Simulation summary

## (GdxHo1−x)2Ti2O7 (x = 0.25) (#227), substitutionally disordered alloy
r2SCAN results
mean absolute spin magnetic moment in Gd atomic spheres with the Ho 4f moments omitted: 6.83 Bohr magnetons